Formula & Space group & System & Method & Distance from the Gd atom to its nearest neighbour, O (charge +1) [Å] & Displacement of the Gd atom from the lattice site (charge +1) [Å] & Distance from the Gd atom to its nearest neighbour, O (charge 0) [Å] & Displacement of the Gd atom from the lattice site (charge 0) [Å] & Distance from the Gd atom to its nearest neighbour, O (charge -1) [Å] & Displacement of the Gd atom from the lattice site (charge -1) [Å] \\
\hline
Zn₂SnO₄ & No. 91 & Gd-for-Sn substitution (Gd_Sn) & DD-RSH-CAM & 2.19 & 0.27 & 2.17 & 0.11 & 2.19 & 0.14 \\